Within r2SCAN with spin–orbit coupling, α-SnS in Pnma (remark: The undoped crystal's own electrons and holes change the coefficient by 10 μV/K or more up to 10¹⁸ per cm³ at 900 K, and the second set's often at heavier doping and lower temperature too. Those values hang on the gap, and on giving electrons and holes the same relaxation time. r2SCAN usually makes a gap too narrow. HSE06 gives these bands a gap of 1.17 eV) is found to have a Seebeck coefficient Sa of the undoped material at 600 K of -788 μV/K, a Seebeck coefficient Sa of the undoped material at 900 K of -623 μV/K, a Sb (undoped, 600 K) of -148 μV/K, a Sb (undoped, 900 K) of -44 μV/K, an undoped c-axis Seebeck coefficient at 600 K of -332 μV/K and an undoped c-axis Seebeck coefficient at 900 K of -251 μV/K.